Simulation summary

crystal; symmetry; case; theory; unit-cell edge length a [Å]; length of lattice vector b [Å]; cell parameter along the c axis [Å]; density [g cm⁻³]; mean nearest-neighbour distance [Å]; minimum distance from As to its nearest neighbors [Å]
monoclinic As5Ga6P; C2, #5; ε_[100] = +3%, uniaxial; DFT-HSE06; 13.00; 5.583; 8.001; 4.995; 2.432; 2.452